Simulation summary

AlN(0001) having three Al–NH2 and one Al–NH3 per four top-layer Al atoms, with 3.0 Al–NH2 per nm² then converted to Al–F (1.00 nm² surface cell) was studied in RPBE//r2SCAN+rVV10 (remark: the polar slab has an unscreened field), where its shift of the vacuum level from the unmodified surface, relative to the potential deep in the slab equals 0.48 eV.

hydroxylated (001)-oriented monoclinic HfO2 with 7.6 bridging OH nm⁻², plus 7.6 adsorbed HF nm⁻² (1.05 nm² surface cell) was studied in rev-vdW-DF2//r2SCAN+rVV10 (remark: a rebuilt layer, which a real surface needn't reach), where its shift of the vacuum level from the unmodified surface, relative to the potential deep in the slab equals -0.31 eV.